Simulation summary

Task: estimate the GGA-PBE result for orthorhombic KCuCoSe2 (No. 66).
Answer: crystallographic density Dx 4.90 g/cm³, E_compound − E_competing phases 33 meV per atom, E_coh 3.42 eV/atom and DOS at EF 0.89 per eV per atom

Task: estimate the r2SCAN+rVV10 result for hexagonal RbZnSb (No. 194).
Answer: crystallographic density Dx 4.59 g/cm³, E_compound − E_competing phases -95 meV per atom and E_coh 2.26 eV/atom

Q: What does r2SCAN+rVV10 give for Ca2AsBr (R-3m)?
A: The magnetic moment is 0.0 μ_B/atom.

Task: estimate the r²SCAN result for tetragonal LaBi2O4I (No. 123).
Answer: E_form -2.1 eV/atom

Q: What does r2SCAN+U give for monoclinic ordered W0.5Mo0.5F3 (No. 14)?
A: The E_form is -2.6 eV/atom.

Task: estimate the r²SCAN result for cubic NiHg (No. 221).
Answer: E_form 0.2 eV/atom

Task: estimate the GGA-PBE result for cubic SrHg (No. 221).
Answer: crystallographic density Dx 7.39 g/cm³, E_compound − E_competing phases -71 meV per atom, E_coh 1.44 eV/atom and DOS at EF 0.67 per eV per atom

Q: What does r²SCAN give for monoclinic CsBi2F7 (No. 12)?
A: The cell volume per atom is 19 Å^3/atom.